Calculated properties

formula  space group  functional  remark  enthalpy of mixing ΔH$_{mix}$ from the I$\bar{4}$ end members Cd$_{5}$SeTe$_{4}$ and Hg$_{5}$SeTe$_{4}$ [meV/atom]
Cd$_{4}$HgSeTe$_{4}$  P1, triclinic  HSE06  doubtful: it includes the strain energy of another functional's geometry  3.250